Computed values

We ran DFT (r2SCAN) on Sn2PbSi in P-6m2 (on the lattice of Sn2GeSi) (remark: without LO-TO splitting) and found that its highest-frequency Γ mode without LO–TO splitting is 475 cm⁻¹. When A15 SnTa3 (-1.5% strain along the [111] axis, no transverse cell relaxation) is calculated with DFT (r2SCAN), the N(E) within ~0.2 eV of E_F is 1.092 states/eV per atom, the total energy per atom referenced to zero strain is 2.514 meV per atom and the σ_uniaxial (tensile > 0) is -2.815 GPa. We ran PBEsol+DMFT on Au2Mo3 in No. 139 and found that its calculated E_g is 0.00 eV. When CuWTi in No. 129 is calculated with DFT-PBEsol, the product of resistivity and electron mean free path in the ab plane is 9.694 10⁻¹⁶ Ω m², the ρλ figure of merit for c-axis transport is 17.35 10⁻¹⁶ Ω m², the ν_H is 0.301, the longitudinal wave velocity of the polycrystalline aggregate is 5.279 km s⁻¹, the transverse elastic wave velocity in the polycrystal is 2.817 km s⁻¹ and the θ_D^el is 385.9 K. We ran HSEsol on CdBa2S3 in No. 71 and found that its calculated direct gap E_g,dir is 2.783 eV. When SnCoCl6 in No. 148 is calculated with DFT (r2SCAN), the calculated E_g is 1.51 eV. When InAgSr in No. 44 is calculated with DFT (r2SCAN), the volume is 27.6 Å³/atom. We ran MS2 on Zn2YSrSi2 in No. 164 and found that its N(E) within ~0.2 eV of E_F is 0.429 states/eV per atom. We ran EAM (force field) on Ni7Co in No. 225 and found that its volume is 10.9 Å³/atom. When Ti4AlSiC2 in P-6m2 is calculated with DFT (r2SCAN), the phonon resistivity ρ_ph perpendicular to c at T = 300 K is 16.71 micro-ohm cm, the phonon-limited resistivity along the c axis at 300 K is 29.15 micro-ohm cm, the total EPC strength λ is 0.249 and the conduction-electron mean free path at 300 K is 9.393 nm. When CuAl2-type iron digermanide (under an applied pressure of 6 GPa) is calculated with DFT (r2SCAN) (remark: without LO-TO splitting), the highest-frequency Γ mode without LO–TO splitting is 344 cm⁻¹. We ran DFT-PBEsol on barium aluminum tantalate (Ba2AlTaO6) in No. 225 (under an applied pressure of 10 GPa) and found that its lowest ω_opt(Γ) (< 0 if imaginary) is 147.1 cm⁻¹, its κ_l,avg (300 K) is 13.96 W/mK and its κ_l,avg (300 K, no isotope scattering) is 14.04 W/mK. We ran DFT-PBEsol on Ca3MgPSbI2 in Pm and found that its electron effective mass m* is 0.41 m_e. We ran rSCAN on Si2GeS6 in No. 43 (remark: doubtful) and found that its directional harmonic mean hole mass ⟨1/m_h*⟩⁻¹ is 1.866 m_e. We ran SevenNet-l3i5+D3(BJ) (machine-learned potential) on SOBr2 in No. 11 and found that its lowest ω_opt(Γ) (< 0 if imaginary) is 27.97 cm⁻¹. When Al2GaP3 in No. 44 (under an applied pressure of 8 GPa) is calculated with DFT-PBEsol, the lowest ω_opt(Γ) (< 0 if imaginary) is 99.60 cm⁻¹, the κ_l,avg (300 K) is 36.87 W/mK and the κ_l,avg (300 K, no isotope scattering) is 37.56 W/mK.